HSE gives TiSn3S7Se in R3m (+2% uniaxial strain along [0001]) a volume of 23 Å³ per atom.

r²SCAN predicts that Ba3Ag2Sb4 in #12 has a volume of 34 Å³ per atom.